With DFT (r2SCAN), we obtain for a Zn atom (neighbours O at 1.88, 1.89, 2.01 and 2.36 Å; nearest metal In at 3.13 Å) in InGaZnO$_4$ quenched into the amorphous state at 3 K ps⁻¹ (defect-free, quenched sample 3) (remark: not checked against measurements; a learned potential made the glass) a Zn 1s BE shift (initial state only) vs. mean Zn BE of the defect-free film of 0.24 eV.